First-principles data

We ran v2-sregTM on Ga4Rh5Ta [No. 123] and found that its DOS within ~0.4 eV of EF is 0.369 states/eV per atom.

We ran LAK on a neutral Sc-on-In antisite in Sc3In2Al [P4/mmm] (24-atom cell) and found that its DOS within ~0.4 eV of EF is 0.752 states/eV per atom.

We ran rev-vdW-DF2 on W3NbS7Se [No. 8] and found that its DOS within ~0.4 eV of EF is 0.287 states/eV per atom.

We ran DFT-r2SCAN on a neutral N-on-S antisite in Sc2NS [No. 194] (32-atom simulation cell) and found that its DOS within ~0.4 eV of EF is 0.339 states/eV per atom.

We ran r²SCAN+rVV10 on Au replacing Pd (site 1 of 3) in CuPd3Ba4 [No. 25] (site fraction 1/12) and found that its DOS within ~0.4 eV of EF is 0.486 states/eV per atom.

We ran DFT-HSE06 on O replacing N (next to 3 Nb and 3 V) in V2Nb3N5 [No. 187] (site fraction 1/20) and found that its DOS within ~0.4 eV of EF is 0.082 states/eV per atom.

When Si substituting for Al in PtPdAl [Pnma] (1 in 8) is calculated with r²SCAN+SOC, the DOS within ~0.4 eV of EF is 0.324 states/eV per atom.

We ran DFT-PBEsol on Al3NiSr3Ge2 [No. 157] and found that its DOS within ~0.4 eV of EF is 0.450 states/eV per atom.

We ran TM on Al2NiO4 [No. 141] and found that its DOS within ~0.4 eV of EF is 0.423 states/eV per atom, its spin polarisation in the vicinity of the Fermi level is -100 % and its largest local magnetic moment (spin contribution) is 1.624 Bohr magnetons.

When BaMg2AuSi [Fmm2] is calculated with DFT-PBEsol, the DOS within ~0.4 eV of EF is 0.424 states/eV per atom.

When GaCoV2 [No. 123] is calculated with r²SCAN+rVV10, the DOS within ~0.4 eV of EF is 1.039 states/eV per atom.

We ran optB86b-vdW on Hf replacing Mo in Al5Mo [No. 182] (site fraction 1/8) and found that its DOS within ~0.4 eV of EF is 0.245 states/eV per atom.

When In replacing Mg (site 1 of 3) in Ga6ZnMg5 [No. 71] (site fraction 1/15) is calculated with DFT-r2SCAN, the DOS within ~0.4 eV of EF is 0.323 states/eV per atom.

When a neutral Ti-on-Bi antisite in BiPd6Ti [No. 123] (32-atom simulation cell) is calculated with v2-sregTM, the DOS within ~0.4 eV of EF is 0.471 states/eV per atom.

We ran TASK on Mg14ZnSi [P-6m2] and found that its DOS within ~0.4 eV of EF is 0.308 states/eV per atom.

When Gd replacing Mo in MoP [No. 156] (site fraction 1/18) is calculated with DFT-HSE06, the DOS within ~0.4 eV of EF is 0.323 states/eV per atom, the spin polarisation in the vicinity of the Fermi level is 1.18 %, the net spin magnetic moment per cell is 6.969 Bohr magnetons and the largest local magnetic moment (spin contribution) is 7.030 Bohr magnetons.

When Al2Ru4Sc3Lu3 [No. 139] is calculated with OFR2, the DOS within ~0.4 eV of EF is 0.515 states/eV per atom.

When neutral O in an interstitial position in SnNi6Pt [No. 187] (24-atom simulation cell) is calculated with r²SCAN+rVV10, the DOS within ~0.4 eV of EF is 1.028 states/eV per atom, the spin polarisation in the vicinity of the Fermi level is -43.85 %, the net spin magnetic moment per cell is 8.659 Bohr magnetons and the largest local magnetic moment (spin contribution) is 0.550 Bohr magnetons.

We ran rev-vdW-DF2 on a neutral Se-site vacancy (site 1 of 4) in MoTa2Se4Te2 [No. 156] (36-atom simulation cell) (remark: doubtful: the cells may differ in a second way, such as a distortion that only some of them made, so their differences needn't come from the stated change) and found that its DOS within ~0.4 eV of EF is 0.465 states/eV per atom.

When a neutral Rh-on-Ir antisite in Ti2IrRh9 [P4/mmm] (48-atom cell) is calculated with DFT-r2SCAN, the DOS within ~0.4 eV of EF is 0.872 states/eV per atom.

We ran SCAN+rVV10 on Sn replacing Si in Hf2ScSi2 [No. 127] (site fraction 1/12) and found that its DOS within ~0.4 eV of EF is 0.755 states/eV per atom.

We ran MS-B86bl on Sr substituting for Ba in Ba4Sb3 [I-43d] (1 in 16) and found that its DOS within ~0.4 eV of EF is 0.968 states/eV per atom.

When Co replacing Cu in Cu3Nb4 [No. 65] (site fraction 1/12) is calculated with DFT-r2SCAN, the DOS within ~0.4 eV of EF is 0.878 states/eV per atom.

We ran DFT-r2SCAN on P replacing N in InY2N [No. 166] (site fraction 1/7) and found that its DOS within ~0.4 eV of EF is 0.478 states/eV per atom.